Calculated properties

Compound  System  Method  Remark  ⁶⁹Ga isotropic hyperfine coupling [MHz]  b(⁶⁹Ga) (axial hf term, A∥ = a + 2b) [MHz]
gallium nitride (GaN)  Ge-on-N substitution, charge +1, spin 1, about C3v symmetry, nucleus: Ga with 4 N at 1.94 to 1.97 Å, 3.69 Å from the atom with the most spin, mean of 6 alike  PBEsol on HSE06 geometries  the isotropic part lacks core polarization  -4.26  0.26